With r²SCAN + T-matrix and Boltzmann transport, we obtain for Cu replacing C (CuC) in 3C-SiC in No. 216 (+3 charge state, Cu relaxes to an interstitial-like position next to the vacated site, phonon scattering by free carriers not included) (remark: this method missed its lab check on dopants that give free carriers; the defect's scattering is probably a little low; may not be converged in the phonon mesh) a threshold defect concentration (lowering the lattice thermal conductivity at 300 K by 10%) of 1.7e+18 cm⁻³ and a threshold defect concentration (lowering the lattice thermal conductivity at 300 K by 50%) of 3.6e+19 cm⁻³.